1. La8Si5Bi (I-4): r2SCAN number of 5d electrons per lanthanum atom in filled states 2.0, band center ε_5d − E_F of occupied La states -2.02 eV, number of 4f electrons per lanthanum atom in filled states 0.1, band center ε_4f − E_F of occupied La states -1.35 eV, number of 3p electrons per silicon atom in filled states 3.0, band center ε_3p − E_F of occupied Si states -1.55 eV
2. cubic La2Np2O7 (No. 227): r2SCAN formation energy from the elements -3.66 eV/atom
3. double perovskite La2ZnPtO6: r2SCAN size of the Zn NMR quadrupolar coupling C_Q 1.81 MHz, maximum zinc nuclear quadrupole resonance (NQR) frequency 0.532 MHz
4. orthorhombic Co5Rh (No. 65): r2SCAN plasma energy 6.65 eV, Fermi-surface rms average of v_F 5.07 ×10⁵ m/s, figure of merit ρ_0λ 6.72 ×10⁻¹⁶ Ω m², minimum plasma energy ħω_p 6.63 eV, max. plasma freq. 6.69 eV, product of resistivity and electron mean free path along the most favourable axis 6.43 ×10⁻¹⁶ Ω m²
5. K2ZnPb (Cmcm): r2SCAN electron effective mass m_e* along the c direction 0.40 m_0, m_e* along a 0.71 m_0, electron effective mass along b 1.3 m_0
6. monoclinic Hf2Pd5Pt5 (No. 12): r2SCAN Im ε_inter at ħω = 3 eV 19, Im ε_inter at ħω = 5 eV 8.8
7. monoclinic Hf4SnTe5 (No. 12): r2SCAN+rVV10 average volume per atom 28.1 Å³ per atom
8. tetragonal Rh4Cu15Au (No. 123): r2SCAN N(E_F) 0.64 per eV per atom
9. tetragonal Nb4MoSi3 (No. 140): r2SCAN N(E_F) 0.61 per eV per atom
10. rhombohedral La6Ru2IrAu (No. 146): r2SCAN CIE 1976 lightness 77, a* (CIELAB colour) -1, CIELAB b* 1, C* (CIELAB color) 1
11. trigonal BaInIO6 (No. 149): r2SCAN size of the In NMR quadrupolar coupling C_Q 141 MHz, maximum indium nuclear quadrupole resonance (NQR) frequency 23.5 MHz, principal component of the electric field gradient at the iodine site 1.57 ×10²¹ V/m², η_Q(I) 0.00, size of the I NMR quadrupolar coupling C_Q 26.1 MHz, maximum iodine nuclear quadrupole resonance (NQR) frequency 7.83 MHz
12. NbCuSi2 (P4/nmm): r2SCAN bulk modulus 173 GPa